| Compound | Space group | Theory | Formation energy [eV/atom] |
|---|---|---|---|
| Ni3O4 | C2/m | r2SCAN | -1.0 |